DFT results

Ti(cyclo[CCHCHCHCH])Cl3 adsorbed on Al-terminated γ-TiAl(110)
functional: rev-vdW-DF2
longest titanium-chlorine bond length in the adsorbate: 2.55 Å

Ti(cyclo[CCHCHCHCH])Cl3 adsorbed on Si-terminated TiSi(210) (axes b < c < a)
functional: rev-vdW-DF2
remark: a bond is so stretched that an adsorbate may be little more than its pieces
longest titanium-chlorine bond length in the adsorbate: 2.38 Å

Ti(CH3C(CH2)CH3)Cl3 adsorbate on the Al-terminated Al3Ti(110) slab
functional: rev-vdW-DF2
longest titanium-chlorine bond length in the adsorbate: 2.50 Å